Calculated properties

Within r2SCAN+rVV10, the Mg30SiTe32 (11-1) surface (Cm, #8) (remark: may be polar) is found to have a surface formation energy of 0.47 J/m2.
Within PBEsol, the Ba3SrGe2 (101) surface (P2_1/m, #11) (remark: perhaps lowered by a distortion) is found to have a surface formation energy of 0.55 J/m2.
Within r2SCAN+U+rVV10, the Fe2Cr3O12 (001) surface (Pbcn, #60) (remark: perhaps lowered by a distortion) is found to have a surface formation energy of 0.62 J/m2.
Within r²SCAN, the YMg3N3 (20-21) surface (P6_3/mmc, #194) (remark: may be polar) is found to have a surface formation energy of 1.64 J/m2.
the PdTe3 (01-11) surface (P-3m1, #164) was studied in r2SCAN+rVV10, where its surface formation energy equals 0.49 J/m2.
Within r²SCAN, the MAX-phase Zr2InN (20-21) surface is found to have a surface formation energy of 1.57 J/m2.
The (113) surface of WMo2Al8 (C2/m) was studied in r²SCAN, where its surface formation energy equals 1.79 J/m2.
the Ta3Ir4Al2Sb3 (012) surface (Fmm2, #42) was studied in r2SCAN+rVV10 (remark: may be polar), where its surface formation energy equals 2.26 J/m2.
The (201) surface of Zr3WRe5 (Cmcm) was studied in r²SCAN, where its surface formation energy equals 3.12 J/m2.
The (101) surface of Ac2AgS (Cmcm) was studied in r2SCAN+rVV10, where its surface formation energy equals 0.83 J/m2.
Within r²SCAN, the ZrPtSi (210) surface (Pnma, #62) is found to have a surface formation energy of 1.86 J/m2.
the BaBeGeO4 (010) surface (P2_1/c, #14) was studied in r²SCAN, where its surface formation energy equals 0.81 J/m2.
Within r2SCAN+rVV10, the HfSe (112) surface (I4_1md, #109) is found to have a surface formation energy of 1.67 J/m2.
Within r²SCAN, the Sc3In(SH)4S4 (01-11) surface (P3m1, #156) is found to have a surface formation energy of 0.32 J/m2.
Within r²SCAN, the La5CSb3 (21-32) surface (P6_3/mcm, #193) (remark: perhaps lowered by a distortion) is found to have a surface formation energy of 0.86 J/m2.
Within r²SCAN, the Th2U2Hf5P10 (1-10) surface (P-1, #2) is found to have a surface formation energy of 1.14 J/m2.
Within r²SCAN, the Gd8Si4O19 (100) surface (P2_1, #4) is found to have a surface formation energy of 0.87 J/m2.
The (210) surface of InGa3Sb3As (Pmn21) was studied in r²SCAN, where its surface formation energy equals 0.44 J/m2.
Within r²SCAN, the Ba3Ca4H12Br2 (0001) surface (P-6, #174) is found to have a surface formation energy of 0.55 J/m2.
the B2 CaPd (110) surface was studied in r²SCAN, where its surface formation energy equals 0.78 J/m2.
the Ni2In3 (01-11) surface (P-3m1, #164) (NM calculation) was studied in r²SCAN, where its surface formation energy equals 1.12 J/m2.
Within r²SCAN, the YCoAl (100) surface (Imma, #74) is found to have a surface formation energy of 1.36 J/m2.
the AgCuZnSiS4 (001) surface (I-4, #82) was studied in r2SCAN+rVV10 (remark: may be polar), where its surface formation energy equals 1.43 J/m2.
the CuAl (100) surface (Pmma, #51) was studied in r²SCAN, where its surface formation energy equals 0.89 J/m2.
the In5Ga3N8 (102) surface (P-4, #81) was studied in r²SCAN, where its surface formation energy equals 1.65 J/m2.
The (10-16) surface of Hf7B10N2 (P-6m2) was studied in r²SCAN, where its surface formation energy equals 2.78 J/m2.
Within r²SCAN, the Sr4Zn4Ge19 (100) surface (I-43m, #217) (remark: may be polar) is found to have a surface formation energy of 0.81 J/m2.
Within r²SCAN, the (111) surface of Mg4W13Ru12 (I-43m) is found to have a surface formation energy of 2.69 J/m2.
Within r²SCAN, the cubic Cu2Se (211) surface (remark: perhaps lowered by a distortion) is found to have a surface formation energy of 0.14 J/m2.
The (331) surface of HfPt2 (Fm-3m) was studied in r²SCAN, where its surface formation energy equals 1.07 J/m2.
the Ra(NO3)2 (011) surface (P-1, #2) was studied in r2SCAN+rVV10, where its surface formation energy equals 0.16 J/m2.
Within r²SCAN, the Zr2Ir (110) surface (I4/mcm, #140) is found to have a surface formation energy of 1.89 J/m2.